{"formula": "a-InGaZnO4", "case": "metal with a share of the trapped electrons at an O vacancy holding one H (charge -1; with two electrons trapped on metals)", "xc": "LAK on r2SCAN geometries", "remark": "such values missed their lab check, which had only other elements; a learned potential made the glass; most sites may ionize in a larger cell; some sites aren't minima in HSE06; some sites include a lasting rearrangement of the glass; most sites are probably less stable than at charge +1", "size of the quadrupole coupling C_Q of ¹¹⁵In (mean over 50 sites where that is In) [MHz]": 284, "size of the quadrupole coupling C_Q of ¹¹⁵In (lowest of 50 sites where that is In) [MHz]": 82, "size of the quadrupole coupling C_Q of ¹¹⁵In (highest of 50 sites where that is In) [MHz]": 526, "scatter (1σ) of the size of the quadrupole coupling C_Q of ¹¹⁵In (over 50 sites where that is In) [MHz]": 102, "size of the quadrupole coupling C_Q of ¹¹⁵In (mean over the 14 sites where it's bonded to 3 O) [MHz]": 359, "size of the quadrupole coupling C_Q of ¹¹⁵In (mean over the 22 sites where it's bonded to 4 O) [MHz]": 260}
{"formula": "H-decorated V_O near the interface of SiO2 on the polar faces of 4H-polytype SiC", "case": "3.1 Å into the amorphous SiO2 from interface 1, the Si face, (0001), of 4H-SiC against SiO2", "xc": "HSE", "remark": "one site in one model; its rebonding leaves an atom further out short of a bond", "net spin moment (charge state -1) [μB]": 0.00, "length of the H atom's shortest bond, to Si (charge state -1) [Å]": 1.456, "intrinsic atomic orbital (IAO) charge of the H atom (charge state -1) [e]": -0.16}
{"formula": "amorphous mixed oxide of indium, gallium and zinc in the atomic proportions 1:1:2", "case": "Zn atom (bonded to 4 O; 2.51 Å from the defect) at interstitial H (charge -1; as a hydroxyl; nearest metals Zn at 2.4 Å, Zn at 2.5 Å, Zn at 2.5 Å, Ga at 2.5 Å and Zn at 2.9 Å)", "xc": "HSE06 on r2SCAN geometries", "remark": "such values missed their lab check; a learned potential made the glass; it may ionize in a larger cell; metals trap two of the electrons, and in HSE06 such forms are almost never as stable as charge +1", "quadrupole coupling C_Q of ⁶⁷Zn [MHz]": 25.8}
{"formula": "amorphous mixed oxide of indium, gallium and zinc in the atomic proportions 2:1:2", "case": "O atom (bonded to 2 In, 1 Ga and 1 Zn; 3.25 Å from the defect) at an O vacancy holding two H (charge +2; as one H on metal and a hydroxyl; the missing O was bonded to 3 In and 1 Zn; nearest metals Zn at 1.9 Å, In at 2.1 Å, In at 2.2 Å, Ga at 3.7 Å and In at 3.8 Å)", "xc": "HSE06 on r2SCAN geometries", "remark": "such values missed their lab check; a learned potential made the glass; the sign means little, as η is near 1", "quadrupole coupling C_Q of ¹⁷O [MHz]": -2.92}
{"formula": "zinc-blende InAs", "sg": "F-43m", "case": "V on In's site, neutral, 2 unpaired electrons, 1e20 defects/cm³", "xc": "r2SCAN + T-matrix and Boltzmann transport", "remark": "this method missed its lab check; leaves out scattering by the defect's spin or reorientation; the host's gap nearly or wholly closes in this functional", "mean phonon-defect scattering rate (0.5 THz) [ns⁻¹]": 0.057, "mean phonon-defect scattering rate (1 THz) [ns⁻¹]": 1.7, "mean phonon-defect scattering rate (1.5 THz) [ns⁻¹]": 17, "mean phonon-defect scattering rate (2 THz) [ns⁻¹]": 58}
{"formula": "antiparallel-oriented AlS-on-PtS2 heterobilayer (GaSe-type AlS), AbC-BaaB", "case": "sites lettered from the bottom, anions in capitals, strained to a common lattice", "xc": "optB86b-vdW", "remark": "not checked against measurements", "energy relative to AbC AccA stacking [meV per unit cell]": 3.51, "interlayer spacing between the facing atomic planes [Å]": 3.052, "electrostatic potential step (vacuum above minus below) [mV]": 155.2, "interlayer shear mode of rigid layers [cm-1]": 19.4, "interlayer breathing mode of rigid layers [cm-1]": 35.7}
{"formula": "the reactant complex of the gas-phase abstraction Pt(CH3)2(cod) + F → Pt(cyclo[CH2CH2CHCHCH2CHCHCH])(CH3)2 + HF", "case": "doublet; cod: 1,5-cyclooctadiene", "xc": "ωB97M-V//ωB97X-D3(BJ)", "remark": "not checked against measurements", "enthalpy at 298 K relative to the separated reactants [kJ/mol]": -186.9}
{"formula": "Si2N2O (amorphous)", "case": "reaction Si-N + H2S → Si-SH + H-N of one molecule with one Si-N bond, lowest found in a search over such bonds", "xc": "r2SCAN+rVV10", "remark": "this method missed its lab check on reaction energies; a learned potential made the glass", "reaction energy (from the free gas and the empty glass, negative if favourable) [eV]": -0.77}
{"formula": "the gas-phase ligand exchange BBr3 + Al(C2H5)3 → BBr2CH2CH3 + Al(C2H5)2Br", "xc": "transition-state theory with Eckart tunneling on ωB97M-V//ωB97X-D3(BJ)", "remark": "not checked against measurements; overstated, as the saddle lies below the reactants", "log10 of the reaction probability per collision (100 °C, high-pressure limit)": -6.1, "log10 of the reaction probability per collision (200 °C, high-pressure limit)": -6.2, "log10 of the reaction probability per collision (300 °C, high-pressure limit)": -6.2, "log10 of the reaction probability per collision (400 °C, high-pressure limit)": -6.1}
{"formula": "amorphous oxide of In and Ga in the atomic ratio 1:2", "case": "O atom (bonded to 1 In and 3 Ga; 2.69 Å from the defect) at an O vacancy holding one H (charge +1; as H on metal; the missing O was bonded to 3 Ga; nearest metals Ga at 1.9 Å, Ga at 2.3 Å, Ga at 2.7 Å, Ga at 2.9 Å and Ga at 2.9 Å)", "xc": "HSE06 on r2SCAN geometries", "remark": "such values missed their lab check; a learned potential made the glass", "quadrupole coupling C_Q of ¹⁷O [MHz]": 3.64}
{"formula": "chlorinated α-Al2O3(0001) slab with a terminal Cl density of 5.1 nm⁻² and a bridging OH density of 5.1 nm⁻²", "case": "N atom (in C4H12NSi; bonded to 2 C and Si, and to Al of the surface) of the adsorbed product of the step O-H* + SiH2(NEt2)2 → O-SiH2(NEt2)* + HNEt2, coverage 0.73 per nm²", "xc": "PBEsol ΔSCF on r2SCAN+rVV10 geometries", "remark": "its lab check passed, but had no case like this; the product may have lower forms", "core-level N 1s binding energy (from the vacuum level of the adsorbate-free surface, calibrated to one measured line) [eV]": 405.35}
{"formula": "the second transition state in the aqueous cleavage of the Y-O bond of YF2(H2O)-OY(OH)2(H2O) (a cluster model of Y2O3) by H3PO4", "case": "3 further explicit waters, etchant at 1 mol/L, a path on which the metal first binds the new group; at this point: Y-O forms", "xc": "B3LYP-D4/C-PCM", "Y-O distance (bond to the leaving group) [Å]": 2.288, "magnitude of the imaginary frequency [cm-1]": 94, "Y-O distance (forming bond) [Å]": 3.003, "angle between the forming bond and the bond to the leaving group [degrees]": 82}